Calculated properties

- clean (110)-oriented RuAl surface, F atom (bonded to Al of the surface) of reacted CF2 (split into CF (on Ru) and F (on Al)), at a coverage of 1.00/nm²: r2SCAN ΔSCF on r2SCAN+rVV10 geometries (remark: not checked against measurements; other products may be lower) ΔE_B(F 1s) relative to C-bonded F in CF2 gas with the surface's pre-adsorption work function added -6.55 eV, initial-state contribution to the fluorine 1s chemical shift from fluorine bonded to carbon in CF2 vapour, corrected by adding the adsorbate-free substrate's work function -2.48 eV, core-hole screening part of the F 1s CLS relative to F bonded to C in an isolated CF2 molecule, with the pre-adsorption surface work function added to the binding energy -4.07 eV